Calculated properties

Formula  Symmetry  Case  Functional  Remark  Result
V_N–H complex near the Si3N4/polar GaN interface  -  1.5 Å from the Ga-face GaN (0001) interface (interface 1) into the amorphous Si3N4  DFT-r2SCAN  one site in one model; a metastable level in HSE06; the glass itself may hold the carrier; the passivant doesn't stay bonded at the defect; the defect moves or rebonds away from this site; the same calculation in HSE06 missed its lab check  energy of the +2/+1 transition level relative to the valence-band edge of GaN 1.58 eV
fluorinated wurtzite ZnO(10-10) slab, 11.9 F per nm²  -  Cl atom (bonded to 2 Zn of the surface) of reacted AlMe2Cl (split into C2H6Al (on F, O and Zn) and Cl (on Zn)), adsorbate coverage of 0.75 per nm²  PBEsol ΔSCF on r²SCAN+rVV10 geometries  not checked against measurements; the surface is metastable, as it has a lower form; other products may be lower  Cl 2p3/2 chemical shift referenced to Cl bonded to Al in gas-phase DMAC (dimethylaluminum chloride) 0.06 eV
a Si dangling bond (backed by two Si and one O) near the interface of Al2O3/SiO2 on Si(001)  -  0.5 Å into the Si from interface 1, the upper (001) face of Si against SiO2, total charge 0, reaction: Si• + H2 → Si-H + H  RPBE  one path at one site in one model; the released atom ends up bonded, not free; the same calculation in HSE06 missed its lab check  energy of the initial state with respect to the neutral dangling bond plus free H2 0.51 eV; energy of the transition state with respect to the neutral dangling bond plus free H2 1.43 eV; relative energy of the final state (zero: separated neutral dangling bond and H2 gas molecule) 0.54 eV
AlSb (aluminum antimonide)  No. 216  Ge_Al substitutional defect at a 30° Shockley partial with Al core, Burgers vector 1/6⟨112⟩, line along ⟨110⟩, glide plane (111), core structure: glide set, with its core atoms paired along the line, one defect per 17.5 Å of line  DFT-r2SCAN  -  dNN(Ge), bulk, q = +1 2.68 Å; Löwdin charge of Ge in the bulk, charge state +1 -0.04 e
fluorinated m-HfO2(-111), F areal density 18.3 × 10¹⁴ cm⁻²  -  reaction Hf(OH)3* + F* + H2O(g) → Hf(OH)4* + HF(g) at a top Hf atom (originally bonded to 6 F; already out on the surface, 6.3 Å from its lattice site), for a reconstructed variant of the surface, lateral cell area 1.31 nm²  HSE06-D3(BJ)//r²SCAN+rVV10  not checked against measurements; a state is an ion pair, not a neutral adsorbed molecule; a state may be metastable; includes a rearrangement of the surface; the surface has many rebuilt forms, and lower ones may exist; the surface is metastable, as it has a lower form  reaction energy for uptake of the ligand 0.12 eV
(CH3)2NNH2* → CH3N(CH2)NH2* + H* on Ru(0001) precovered with 4.9 C2H5/nm²  -  simulation cell of 1.02 nm² in the surface plane  RPBE//rev-vdW-DF2  the layer has a lower arrangement that the search missed; the search may have missed a lower arrangement of the layer  transition-state destabilisation relative to the clean surface, both energies referenced to the gas (positive = less stable) 1.35 eV
amorphous ternary oxide containing indium and zinc in a mole ratio of 1 to 3  -  O atom (bonded to 1 In and 3 Zn at 1.97 to 2.18 Å), melt-quench model no. 7, without defects  DFT-r2SCAN  such values missed their lab check; a learned potential made the glass  ¹⁷O QCC (C_Q) 3.57 MHz; η (EFG) 0.37
amorphous ternary oxide containing indium and gallium in a mole ratio of 2 to 1  -  In atom (bonded to 5 O; 2.83 Å from the defect) at an O vacancy (charge +2; the missing O was bonded to 2 In and 1 Ga; nearest metals Ga at 1.9 Å, In at 2.5 Å, In at 2.8 Å, In at 3.2 Å and In at 3.6 Å)  DFT-r2SCAN  not checked against measurements; a learned potential made the glass; includes a lasting rearrangement of the glass; without the cell's charged background, about 0.2 eV higher per unit of positive charge; with the core hole its sign may differ  In 1s binding energy shift in the initial-state approximation, relative to the In mean in the pristine film 0.13 eV; initial-state In 1s core-level shift (CLS) from the same atom's binding energy in the pristine structure 0.00 eV
SiO2-on-silicon system with (001) substrate orientation  -  O atom (bonded to 2 Si at 1.62 to 1.65 Å with an angle of 129°; 1.5 Å from the defect's centre; 1.9 Å into the amorphous SiO2 from the interface) at a regular Si-Si bond with added 2 H (charge 0; 1.2 Å into the amorphous SiO2 from the interface) in a stack  PBEsol ΔSCF on HSE06 geometries  atoms' shifts narrowly missed their lab check; one small model of the interface  core-level shift (CLS) of O 1s from its mean binding energy inside the pristine (defect-free) amorphous SiO2 -0.44 eV; O 1s binding energy shift due to initial-state effects, relative to the line averaged over the interior of the amorphous SiO2 before the defect is introduced 0.07 eV; final-state term in ΔEB(O 1s), taking the interior mean of the defect-free amorphous SiO2 as zero -0.51 eV
Q³ α-cristobalite SiO2(101) surface (4.9 SiOH nm⁻²)  -  band of the O-H stretch of weakly hydrogen-bonded OH bonded to Si (2 modes per cell) at the reacting site after the step O-SiMe3* + ZrCl4 → O-ZrCl3* + SiMe3Cl (earlier: SiMe3(NMe2) binds at O-H and loses NMe2 as HNMe2), lateral cell size 1.6 nm²  r²SCAN+rVV10  the product may have lower forms  mean internuclear distance r of the bonds taking part in the stretch 0.963 Å; longitudinal Cartesian force constant between the bonded atoms 49.2 eV/Å²; H···Cl/O hydrogen-bond distance 2.55 Å
HfAl2O5 in the amorphous state  -  reaction Al-O + H2 → Al-H + H-O of one molecule with one Al-O bond, at one 1.79 Å bond picked as typical, with the attacked Al bonded to 4 O, and the leaving O to 2 Al and 2 Hf at angles of 107°, 109° and 110° to the bond, before the molecule comes  r²SCAN+rVV10  a learned potential made the glass  partial charge of the attacked aluminum from Bader analysis 2.48 e; Bader charge of the leaving oxygen -1.57 e
zinc-blende GaP  F-43m  Cd on Ga's site next to Mg on Ga's site, charge -1, spin 1/2, about Cs symmetry, nucleus: P with 3 Ga at 2.33 to 2.35 Å and 1 Mg at 2.48 Å, 3.89 Å from the atom with the most spin  DD-PBE0 on HSE06 geometries  the isotropic part lacks core polarization  isotropic ³¹P hyperfine coupling constant 38.2 MHz; b(³¹P) (A∥ = a + 2b) 29.5 MHz
x = 1.5 composition of a-SiOₓ modeled by Si44O66  -  reaction Si-Si + HCl → Si-Cl + H-Si of one molecule with one Si-Si bond, Si–Si bond of 2.42 Å selected to give a low product energy, with 2 O and 2 Si around the attacked Si and 2 O plus 2 Si on the leaving Si, at angles of 102°, 111° and 117° to the bond  r²SCAN+rVV10  not checked against measurements; the glass is a bond-switching model  E(pre-reaction complex) − E(empty glass) − E(free molecule) -0.22 eV
(0001) facet of LaF3  -  ligand transfer F* + Zn(C2H5)2 → C2H5* + ZnF(C2H5), which hands C2H5 to a top La atom (originally bonded to 9 F), lateral cell area of 1.33 nm²  rev-vdW-DF2//r²SCAN+rVV10  not checked against measurements  binding energy of the reactant on the surface before reaction (negative if bound) -0.52 eV; reaction energy from the separated reactants to the separated products 1.76 eV; ΔE from separated reactants to adsorbed products, prior to desorption 1.03 eV; E_des of the gaseous product 0.74 eV
amorphous ternary oxide containing gallium and zinc in a mole ratio of 1 to 5  -  hydroxyl's H at interstitial H (charge +1)  DFT-r2SCAN  such values missed their lab check, which had only other elements; a learned potential made the glass; some sites include a lasting rearrangement of the glass  mean magnitude of the ²H quadrupolar coupling constant C_Q over 28 sites 0.241 MHz; minimum magnitude of the ²H quadrupolar coupling constant C_Q over 28 sites 0.165 MHz; maximum magnitude of the ²H quadrupolar coupling constant C_Q over 28 sites 0.298 MHz; 1σ width of the distribution of ²H quadrupolar coupling (C_Q) magnitudes over 28 sites 0.045 MHz; mean abs(C_Q) for ²H over the 5 sites whose O is coordinated to 1 Ga + 2 Zn 0.238 MHz; mean abs(C_Q) of ²H over 19 sites where the attached O is coordinated by 3 Zn 0.245 MHz
the reaction MoCp(CO)2(NO)* → Mo(CO)2(NO)* + (Cp)* on Mo(321) precovered with 10.8 NH per nm²  -  1.67 nm² cell  r²SCAN+rVV10//rev-vdW-DF2  the same calculation in rev-vdW-DF2 missed its lab check on clean surfaces' barriers; the barrier may be far too high, as the path may not begin at the reactant's lowest pose; only an estimate, as no saddle converged  ETS relative to the gas-phase reactant -0.24 eV
amorphous In-Zn oxide (In:Zn = 2:1)  -  O atom (bonded to 3 In and 1 Zn; to 1 In and 2 Zn without the defect; 2.68 Å from the defect) at an O vacancy with one H 3.7 Å away (charge -1; as H on metal; the missing O was bonded to 1 In and 2 Zn; the metals nearest to the vacant site are Zn at 1.7 Å, In at 1.8 Å, Zn at 1.8 Å, Zn at 3.0 Å and In at 3.4 Å)  DFT-r2SCAN  not checked against measurements; a learned potential made the glass; it may ionize in a larger cell; metals trap two of the electrons, and in HSE06 such forms are almost never as stable as charge +1; without the cell's charged background, about 0.2 eV higher per unit of positive charge; with the core hole its sign may differ  O 1s binding energy shift in the initial-state approximation, relative to the O mean in the pristine film -0.24 eV; initial-state O 1s core-level shift (CLS) from the same atom's binding energy in the pristine structure 0.05 eV
the second transition state in the aqueous cleavage of the Ge-Ge bond of GeH2(OH)-GeH3 (a cluster model of germanium) by NH2O⁻  -  3 further explicit waters, etchant at 1 mol/L, associative path; at this point: Ge-Ge breaks  B3LYP-D4/C-PCM  -  Ge–Ge distance to the leaving group 3.406 Å; magnitude of the imaginary wavenumber 39 cm-1
gaseous In(EtCp)Me  -  name: (ethylcyclopentadienyl)(methyl)indium  binary-encounter-Bethe (BEB) theory on G0W0 levels//ωB97X-D3(BJ)  not checked against measurements  ionization rate constant Kiz for Maxwellian electrons at Te = 2 eV 1.7e-15 m³/s; ionization rate constant Kiz for Maxwellian electrons at Te = 3 eV 9.3e-15 m³/s; ionization rate constant Kiz for Maxwellian electrons at Te = 5 eV 4.7e-14 m³/s; ionization rate constant Kiz for Maxwellian electrons at Te = 10 eV 2.1e-13 m³/s
gaseous S(OH)(OtBu)⁺  -  doublet, cation of: (tert-butoxo)(hydroxo)sulfur  ωB97X-D3(BJ)  -  shortest S–O bond length (central atom to ligand) 1.499 Å; largest S–O separation between centre and ligand 1.586 Å; angle subtended at S by two O atoms 104 degrees
HCl-loaded (8.6 per nm²) AlN(10-10) with one NH2 bound to each top Al and one H bound to each top N  -  lateral cell area of 0.93 nm²  rev-vdW-DF2//r²SCAN+rVV10  a rebuilt layer, which a real surface needn't reach  E_vac(modified) − E_vac(unmodified), each relative to the potential deep in the slab 1.10 eV
BiSbTe3  No. 10  boron-for-bismuth substitution (B_Bi), ordered alloy  r²SCAN+rVV10  -  boron Bader net charge at a total defect charge of 0 0.00 e
clean Ta(110)  -  F atom (in FS; bonded to S) of reacted SF6 (split into FS (on Ta) and 5 × F (on Ta)), adsorbate coverage of 0.81 per nm²  PBEsol ΔSCF on r²SCAN+rVV10 geometries  not checked against measurements; other products may be lower  F 1s BE shift (after adding the work function of the surface without adsorbates, reference: F attached to S in SF6 vapor) -6.33 eV
wurtzite gallium nitride  -  indium-for-gallium substitution adjacent to the gallium vacancy (In_Ga–V_Ga), total magnetic moment 3 μB for q = 0 and 2 μB for q = -1  DD-r²SCAN  the spin is unsure; such barriers missed their lab check, and real ones can be far lower  electron capture barrier from Marcus theory (initial charge state 0) 0.90 eV
interstitial H in amorphous Sn-Zn oxide (Sn:Zn = 2:1)  -  Fermi level at the conduction band minimum, against ½H2  DFT-r2SCAN  a learned potential made the glass; not checked against measurements; some of its traps are shallow in r2SCAN, and may ionise in a larger cell  standard deviation of the formation energy over sites, charge state -1 0.55 eV
theta-Al2O3  C2/m  F on O's site next to a vacancy of O, charge 0, spin 1/2, on the O site with 3 Al at a mean 1.83 Å and the O site with 3 Al at a mean 1.79 Å, about C1 symmetry, nucleus: O with 4 Al at 1.84 to 2.00 Å, 3.21 Å from the atom with the most spin  r²SCAN on HSE06 geometries  in a test radical the isotropic part was over 25% off the all-electron value  ¹⁷O A_iso -33.8 MHz; anisotropic part b of the ¹⁷O hyperfine interaction (A∥ = a_iso + 2b) -3.48 MHz
MgF2 (magnesium fluoride)  No. 136  rutile-type, pulled along [100] with all other stress components at zero  RPBE  -  tensile Cauchy stress σ at a strain of 1% 0.75 GPa; tensile Cauchy stress σ at a strain of 2.5% 1.88 GPa; tensile Cauchy stress σ at a strain of 5% 3.75 GPa; tensile Cauchy stress σ at a strain of 7.5% 5.50 GPa; tensile Cauchy stress σ at a strain of 10% 7.16 GPa; tensile Cauchy stress σ at a strain of 12.5% 8.58 GPa
monoclinic HfO2  P21/c  Sr on Hf's site next to a vacancy of O, charge -1, spin 1/2, on the O site with 3 Hf at a mean 2.08 Å, about C1 symmetry, nucleus: O with 4 Hf at 2.17 to 2.28 Å, 2.18 Å from the atom with the most spin  DFT-HSE06  -  ¹⁷O A_iso -23.2 MHz; anisotropic part b of the ¹⁷O hyperfine interaction (A∥ = a_iso + 2b) -5.76 MHz; electric quadrupole interaction constant eQV_zz/h of O-17 0.64 MHz; quadrupole asymmetry parameter 0.44; net spin within the atom's Voronoi cell 0.090 electrons; s contribution to the site's PAW-sphere spin magnetisation 0.003 electrons
CH3CH2OH(ads) on CH2CHCH2-precovered Ir(111) with a CH2CHCH2 areal density of 2.9 × 10^14 cm⁻²  -  simulation cell of 1.03 nm² in the surface plane  optB88-vdW//rev-vdW-DF2  the same calculation in rev-vdW-DF2 missed its lab check on clean surfaces  adsorption energy (negative values indicate binding) -0.63 eV
single Zr atom on unsupported 1H-phase MoSe2 monolayer with one substitutional O at an upper-face Se site  -  at its adsorption site for approach from above  r²SCAN+rVV10  this method missed its lab check  z (mid-plane of the sheet = 0) 2.30 Å
2-atom Ni cluster on β-Si3N4(10-10) with 4.5 NH2 and 4.5 NH per nm²  -  non-reacted adsorption configuration  DFT-PBEsol  the same calculation in r2SCAN+rVV10 missed its lab check; may include a change of the surface itself; an atom lies within the surface; a lower flat form between the capping groups may have been missed; rests on an intact structure that is metastable against reacting with the surface  flat-lying to heaped or upright conversion energy -0.24 eV
In2O3 in the amorphous state  -  O atom (bonded to 4 In; 2.78 Å from the defect) at an O vacancy holding one H (charge -1; as H on metal; the missing O was bonded to 4 In; nearest metals In at 1.9 Å, In at 2.2 Å, In at 2.4 Å, In at 2.4 Å and In at 3.4 Å)  HSE06 on r²SCAN geometries  such values missed their lab check; a learned potential made the glass; it may ionize in a larger cell; metals trap two of the electrons, and in HSE06 such forms are almost never as stable as charge +1; includes a lasting rearrangement of the glass  ¹⁷O QCC (C_Q) 4.63 MHz